formula  symmetry  case  method  result
Pd₂KO₃  R-3m, No. 166  600 K  r²SCAN  frequency below which heat is carried (50%) 71 cm-1; frequency below which heat is carried (90%) 265 cm-1
PbP₇  P2₁/c, No. 14  hole transport  HSE06+SOC  Seebeck coefficient at 300 K (doping 1e+18 per cm³) 454 μV/K; Seebeck coefficient at 300 K (doping 1e+19 per cm³) 264 μV/K; Seebeck coefficient at 300 K (doping 1e+20 per cm³) 109 μV/K; Seebeck coefficient at 300 K (doping 1e+21 per cm³) 16 μV/K